DFT results

When SrNiSi<sub>2</sub> (R3m, rhombohedral) is calculated with r2SCAN+rVV10, the electronic density of states near the Fermi level (within about 0.2 eV) is 0.311 states/eV per atom and the ⟨v<sub>F</sub>⟩ is 4.822 10⁵ m/s.